1. cubic TiS2 in Fd-3m: DFT-PBEsol formation energy -1.36 eV/atom; vs lab value: TiS2 (hexagonal, P-3m1): formation enthalpy -407.1 kJ/mol, or -1.406 eV/atom (298 K)
2. BaEuZn4Si3Ge in Cm, (2,2) superlattice: MACE-MPA-0 (machine-learned potential) bulk modulus 56 GPa
3. Nb2CoIrSi2 in P-4m2, (2,2) superlattice: DFT-HSE06 shear modulus (Hill average) 107.5 GPa, Young's modulus (Hill average) 277.7 GPa, Poisson's ratio (Hill average) 0.291, longitudinal speed of sound in a polycrystal 6.484 km/s, transverse speed of sound in a polycrystal 3.520 km/s, elastic Debye temperature 466.7 K
4. Ca2GeSiN4 in I-4: DFT-PBEsol mean electron effective mass 0.35 m_e
5. Ir2NiPtCu6 in Pm: DFT-PBEsol volume 12.4 Å³/atom
6. Li2PbPH in Cmcm: r2SCAN-L (remark: doubtful: it includes the strain energy of another functional's geometry) formation energy -0.30 eV/atom
7. TiGeO4 in I41/amd: MS2 mean electron effective mass 3.12 m_e
8. LiYbAg2P2 in P-3m1: DFT-r2SCAN (remark: doubtful: the average over energy may be far from the value at the Fermi level itself, and can even change the other way) density of states within about 0.4 eV of the Fermi level 1.797 states/eV per atom
9. Fe2CoPt in P-6m2: DFT-r2SCAN density of states within about 0.4 eV of the Fermi level 0.772 states/eV per atom, spin polarisation near the Fermi level -61.02 %, largest spin moment on one atom 3.105 μB
10. ZrNbMo2Si2 in Pmn2_1: DFT-HSE06 formation energy -0.69 eV/atom
11. Ti4ZnGaN2 in P-3m1, 2 + 2 superlattice: DFT-r2SCAN volume 13.0 Å³/atom
12. Sb2S2Te, 2D slab, 2L, θ = 180°, S atop S: DFT-PBEsol electron affinity 4.76 eV
13. D019 Ti3Sn in P6_3/mmc: DFT-r2SCAN formation energy -0.33 eV/atom
14. Y2Ni2Au in Cmmm: PET-OMat-S (machine-learned potential) shear modulus (Hill average) 32.15 GPa, Young's modulus (Hill average) 86.17 GPa, highest zone-centre vibration of the computed cell 226.1 cm⁻¹, Poisson's ratio (Hill average) 0.340, longitudinal speed of sound in a polycrystal 3.960 km/s, transverse speed of sound in a polycrystal 1.949 km/s
15. Ta2Si in I4/mcm: DFT-HSE06 density of states within about 0.4 eV of the Fermi level 0.414 states/eV per atom
16. Sc4FeCo in I422: PET-OMat-S (machine-learned potential) shear modulus (Hill average) 17.51 GPa, Young's modulus (Hill average) 48.97 GPa, elastic constant C11 117.9 GPa, elastic constant C12 76.04 GPa, elastic constant C13 47.24 GPa, elastic constant C33 146.9 GPa